| Crystal | Theory | Remark | Hopping diffusion barrier in the easiest direction [eV] |
|---|---|---|---|
| Cu self-adatom on Cu(111) with 25 at.% Ga in the outermost layer | RPBE | not checked against measurements; the added element's arrangement is assumed | 0.147 |
| isolated Ir adatom on Mo(110) under 1.5% biaxial compressive strain | PBEsol | not checked against measurements | 0.830 |
| single Cu adatom on Ru(0001) with Ir in a quarter of its top layer | PBEsol | not checked against measurements; the added element's arrangement is assumed | 0.160 |